First-principles data

crystal & symmetry & system & theory & remark & result \\
\hline
diamond cubic Si & Fd$\bar{3}$m, #227 & defect pair of Zn on a lattice site and Fe in an interstitial position, charge -1, spin 3/2, about C3v symmetry, nucleus: Fe with 1 Zn at 2.46 Å and 9 Si at 2.46 to 2.81 Å, part of the defect and with the most spin & r2SCAN on HSE06 geometries & - & spin density integrated over the atom's Voronoi cell 2.642 electrons \\
m-HfO$_{2}$ & - & Li in an interstitial position, charge 0, spin 1/2, about C1 symmetry, nucleus: Hf with 7 O at 2.05 to 2.26 Å, 5.62 Å from the atom with the most spin & DFT-HSE06 & this charge is never the stable one & spin density integrated over the atom's Voronoi cell 0.010 electrons; local s-channel spin population (PAW-sphere projection) 0.001 electrons; d-projected spin magnetization within the atom's PAW sphere 0.009 electrons \\